Simulation summary

HSE06 gives tetragonal BaTiO3 [P4mm] an energy of formation of -3.23 eV/atom. When it is measured, the formation enthalpy is -1659.8 kJ/mol (298 K).
HSE06+D3 gives Ge1 In4 Se4 [Pa-3] a calculated least direct gap of 1.62 eV, a calculated band gap with spin-orbit coupling of 1.50 eV, a density of 5.91 g/cm³ and an energy above competing phases of 7 meV/atom.
r2SCAN gives a dilute Cu impurity in ordered Ta2.5Nb2.5Mo [C2/m] a heat of solution of Cu of 0.29 eV, a heat of solution of Cu at saturation of 0.32 eV, a change of volume by one atom of Cu of -5.6 Å³ and an excess of the heat at saturation over that from the element of 0.03 eV.
HSE06 gives Tl2WO4 [C2] a calculated least direct gap of 4.51 eV and a calculated band gap with spin-orbit coupling of 4.07 eV.
the study of doping limits (r2SCAN, against HSE06's band edges) predicts that the barium selenide BaSe3 [P-421m] has a n-type doping limit below the conduction-band bottom of 0.389 eV and a p-type doping limit above the valence-band top of -0.30 eV.
r2SCAN predicts that the copper silicide Cu7Si [Fm-3m] has a calculated band gap of 0.00 eV.
r2SCAN gives a neutral missing Bi atom (VBi) in Bi2 Ge1 O5 [Cmc21] (Bi-rich conditions) a defect formation energy of 6.20 eV.
r2SCAN gives the potassium gadolinium copper sulfide KGd2CuS4 [Cmcm] a shear modulus of 33 GPa and a Young's modulus of 82 GPa.
r2SCAN+U gives the lithium lead cobalt oxide LiPbCoO4 [Imma] a volume of 11.6 Å³/atom.
HSE06 predicts that the strontium platinum titanium oxide Sr2PtTiO6 [I4/m] has a calculated least direct gap of 2.66 eV, a calculated band gap with spin-orbit coupling of 2.53 eV, a density of 7.14 g/cm³ and an energy above competing phases of 5 meV/atom.
r2SCAN gives the (20-23) face of hafnium indium nitride Hf2InN [P63/mmc] a surface energy of 1.66 J/m2.
the RPA on the volume (on r2SCAN's orbitals) gives the bismuth indium telluride BiIn4Te3 [I4/mmm] a volume by the RPA of 29.51 Å³ per atom.